compound; symmetry; system; theory; remark; isotropic part of the ¹⁷O hyperfine tensor [MHz]; ¹⁷O dipolar hyperfine coupling T (A∥ = a_iso + 2T) [MHz]; eQV_zz/h at the ¹⁷O nucleus [MHz]; η_EFG; ∫(ρ↑ − ρ↓) dV over the atom's Voronoi cell [electrons]; l = 0 projected spin population in the atom's PAW sphere [electrons]
quartz (SiO2); P3221; B–Li defect pair (B_Si–Li_i), charge -1, spin 1/2, about C1 symmetry, nucleus: O with 2 Si at 1.60 to 1.75 Å and 1 Li at 2.09 Å, 1.75 Å from the atom with the most spin; HSE06; this charge is never the stable one; -203; -14.4; -4.70; 0.19; 0.113; 0.021